Simulation summary

orthorhombic Ag2PbGeS4 in #40, Vac_Ag⁰ center by r2SCAN => net moment change per monovacancy (ΔM_vac) 0.00 μ_B